DFT results

An O atom (bonded to 1 In, 1 Ga and 2 Zn; 2.92 Å from the defect) at interstitial H (charge +1; as a hydroxyl; nearest metals Zn at 2.5 Å, In at 2.6 Å, In at 2.6 Å, In at 2.7 Å and Ga at 2.9 Å) in low-density a-InGaZnO4 (ρ = 5.53 g/cm³) was studied in LAK on r²SCAN geometries (remark: such values missed their lab check; a learned potential made the glass; the sign means little, as η is near 1), where its C_Q(¹⁷O) equals -2.84 MHz.